Calculated properties

* amorphous MgSiO3 network, reaction Si-O + NH3 → Si-NH2 + H-O of one molecule with one Si-O bond, at one 1.65 Å bond picked for a low transition state, with the attacked Si bonded to 4 O, and the leaving O to 1 Si and 2 Mg at angles of 93° and 113° to the bond, with the molecule beside it, before it reacts: r2SCAN+rVV10 (remark: a learned potential made the glass; other bonds change too) Si(attacked)–O(leaving) distance 1.66 Å, distance between the attacked Si and the N of the molecule 3.40 Å, N(molecule)–H(transferred) distance 1.02 Å, leaving O–transferred H separation 3.26 Å
* amorphous Si4O5N2, reaction Si-O + HF → Si-F + H-O of one molecule with one Si-O bond, at one 1.65 Å bond picked for a low product, with the attacked Si bonded to 2 O and 2 N, and the leaving O to 2 Si at an angle of 91° to the bond, in the product: r2SCAN+rVV10 (remark: a learned potential made the glass; the attacked bond doesn't fully break) Si(attacked)–O(leaving) distance 2.05 Å, distance between the attacked Si and the F of the molecule 1.61 Å, F(molecule)–H(transferred) distance 3.16 Å, leaving O–transferred H separation 0.97 Å
* amorphous HfSiO4 network, reaction Si-O + H2 → Si-H + H-O of one molecule with one Si-O bond, at one 1.6 Å bond picked for a low product, with the attacked Si bonded to 4 O, and the leaving O to 2 Si at an angle of 130° to the bond, in the product: r2SCAN+rVV10 (remark: a learned potential made the glass; the attacked bond doesn't fully break) Si(attacked)–O(leaving) distance 1.86 Å, d(Si–H) between the attacked atom and the attacking atom from the molecule 1.48 Å, H–H separation between the attacking and transferring atoms of the molecule 2.74 Å, leaving O–transferred H separation 0.99 Å
* organosilicate glass (SiCOH) with two methyl groups to three Si (modelled as Si27C18O45H54), reaction Si-O + H2 → Si-H + H-O of one molecule with one Si-O bond, at one 1.64 Å bond picked for a low transition state, with the attacked Si bonded to 3 O and 1 C, and the leaving O to 2 Si at an angle of 127° to the bond, in the product: r2SCAN+rVV10 (remark: the glass is a bond-switching model) Si(attacked)–O(leaving) distance 3.66 Å, d(Si–H) between the attacked atom and the attacking atom from the molecule 1.48 Å, H–H separation between the attacking and transferring atoms of the molecule 2.08 Å, leaving O–transferred H separation 0.96 Å
* OSG (SiCOH) with one methyl group per Si atom (modeled as Si22C22O33H66), reaction Si-O + H2 → Si-H + H-O of one molecule with one Si-O bond, initial state with the molecule adjacent, one site selected for a low TS, site geometry: d(Si–O) = 1.63 Å, ∠Si–O–Si = 132°, neighbors: 3 O + 1 C (attacked Si), 2 Si (leaving O): r2SCAN+rVV10 (remark: the glass is a bond-switching model) Si(attacked)–O(leaving) distance 1.63 Å, d(Si–H) between the attacked atom and the attacking atom from the molecule 4.05 Å, H–H separation between the attacking and transferring atoms of the molecule 0.75 Å, leaving O–transferred H separation 2.81 Å
* amorphous SiO2 with one OH group to six Si (modelled as Si36O75H6), reaction Si-OH + H2 → Si-H + H2O of one molecule with one Si-OH bond, at one 1.6 Å bond picked for a low product, with the attacked Si bonded to 4 O, and the leaving O to 1 H and 1 Si at an angle of 118° to the bond, with the molecule beside it, before it reacts: r2SCAN+rVV10 (remark: the glass is a bond-switching model) Si(attacked)–O(leaving) distance 1.60 Å, d(Si–H) between the attacked atom and the attacking atom from the molecule 4.78 Å, H–H separation between the attacking and transferring atoms of the molecule 0.75 Å, leaving O–transferred H separation 5.43 Å
* amorphous Al2SiO5 network, reaction Si-O + NH3 → Si-NH2 + H-O of one molecule with one Si-O bond, in the reaction product of one representative 1.61 Å bond between the attacked Si, bound to 4 O, and the leaving O, bridging 1 Si and 1 Al at 150°: r2SCAN+rVV10 (remark: a learned potential made the glass; other bonds change too; the attacked bond doesn't fully break) Si(attacked)–O(leaving) distance 1.82 Å, distance between the attacked Si and the N of the molecule 1.92 Å, N(molecule)–H(transferred) distance 3.27 Å, leaving O–transferred H separation 1.00 Å
* amorphous Si2N2O network, reaction Si-O + H2 → Si-H + H-O of one molecule with one Si-O bond, product structure for one 1.65 Å bond taken as typical, between an attacked Si with 1 O and 3 N nearest neighbours and a leaving O with 2 Si at 115° to the bond: r2SCAN+rVV10 (remark: a learned potential made the glass; other bonds change too) Si(attacked)–O(leaving) distance 3.13 Å, d(Si–H) between the attacked atom and the attacking atom from the molecule 1.47 Å, H–H separation between the attacking and transferring atoms of the molecule 1.11 Å, leaving O–transferred H separation 1.02 Å
* amorphous CaMgSi2O6, reaction Si-O + H2O → Si-OH + H-O of one molecule with one Si-O bond, at one 1.91 Å bond picked for a low product, with the attacked Si bonded to 5 O, and the leaving O to 2 Si and 1 Mg at angles of 93° and 138° to the bond, with the molecule beside it, before it reacts: r2SCAN+rVV10 (remark: a learned potential made the glass; other bonds change too) Si(attacked)–O(leaving) distance 1.88 Å, distance between the attacked Si and the O of the molecule 3.12 Å, O(molecule)–H(transferred) distance 1.03 Å, leaving O–transferred H separation 2.69 Å
* amorphous La2Si2O7 network, reaction Si-O + H2O → Si-OH + H-O of one molecule with one Si-O bond, at one 1.59 Å bond picked as typical, with the attacked Si bonded to 4 O, and the leaving O to 1 Si and 2 La at angles of 95° and 119° to the bond, with the molecule beside it, before it reacts: r2SCAN+rVV10 (remark: a learned potential made the glass; other bonds change too) Si(attacked)–O(leaving) distance 1.60 Å, distance between the attacked Si and the O of the molecule 2.69 Å, O(molecule)–H(transferred) distance 0.97 Å, leaving O–transferred H separation 2.06 Å
* a-SiO2 with a low mass density, reaction Si-O + HF → Si-F + H-O of one molecule with one Si-O bond, in the pre-reactive complex for attack at Si in 4-fold O coordination, at a typical 1.62 Å bond to a leaving O that links 2 Si at an angle of 129°: r2SCAN+rVV10 (remark: the glass is a bond-switching model) Si(attacked)–O(leaving) distance 1.62 Å, distance between the attacked Si and the F of the molecule 3.91 Å, F(molecule)–H(transferred) distance 0.94 Å, leaving O–transferred H separation 3.46 Å
* amorphous Hf2Si2O5N2 network, reaction Si-O + H2O → Si-OH + H-O of one molecule with one Si-O bond, unreacted molecule next to one representative bond, d(Si–O) = 1.59 Å, ∠Si–O–Si = 171°, attacked Si bound to 3 O + 1 N, leaving O to 2 Si: r2SCAN+rVV10 (remark: a learned potential made the glass; other bonds change too) Si(attacked)–O(leaving) distance 1.59 Å, distance between the attacked Si and the O of the molecule 4.54 Å, O(molecule)–H(transferred) distance 1.03 Å, leaving O–transferred H separation 3.25 Å
* FSG dielectric (SiOF) with [F] = 7 at.% (Si36F8O68), reaction Si-O + NH3 → Si-NH2 + H-O of one molecule with one Si-O bond, at one 1.61 Å bond picked for a low transition state, with the attacked Si bonded to 1 F and 3 O, and the leaving O to 2 Si at an angle of 135° to the bond, in the product: r2SCAN+rVV10 (remark: the glass is a bond-switching model) Si(attacked)–O(leaving) distance 2.82 Å, distance between the attacked Si and the N of the molecule 1.67 Å, N(molecule)–H(transferred) distance 3.01 Å, leaving O–transferred H separation 0.97 Å
* organosilicate glass (SiCOH) with CH2 as a quarter of its bridges (modelled as Si32C16O48H32), reaction Si-O + NH3 → Si-NH2 + H-O of one molecule with one Si-O bond, at one 1.62 Å bond picked for a low product, with the attacked Si bonded to 4 O, and the leaving O to 2 Si at an angle of 131° to the bond, in the product: r2SCAN+rVV10 (remark: the glass is a bond-switching model) Si(attacked)–O(leaving) distance 3.13 Å, distance between the attacked Si and the N of the molecule 1.69 Å, N(molecule)–H(transferred) distance 4.95 Å, leaving O–transferred H separation 0.97 Å
* amorphous Zn2SiO4, reaction Si-O + H2O → Si-OH + H-O of one molecule with one Si-O bond, at one 1.62 Å bond picked as typical, with the attacked Si bonded to 4 O, and the leaving O to 1 Si and 2 Zn at angles of 120° and 141° to the bond, with the molecule beside it, before it reacts: r2SCAN+rVV10 (remark: a learned potential made the glass; other bonds change too) Si(attacked)–O(leaving) distance 1.63 Å, distance between the attacked Si and the O of the molecule 2.93 Å, O(molecule)–H(transferred) distance 0.98 Å, leaving O–transferred H separation 2.31 Å
* phosphorus-doped oxide (PSG) with 1 P per 8 Si (Si32P4O74 cell), reaction Si-O + H2O → Si-OH + H-O of one molecule with one Si-O bond, at one 1.65 Å bond picked for a low product, with the attacked Si bonded to 4 O, and the leaving O to 1 P and 1 Si at an angle of 130° to the bond, at the transition state: r2SCAN+rVV10 (remark: the glass is a bond-switching model) Si(attacked)–O(leaving) distance 2.37 Å, distance between the attacked Si and the O of the molecule 1.70 Å, O(molecule)–H(transferred) distance 0.99 Å, leaving O–transferred H separation 1.69 Å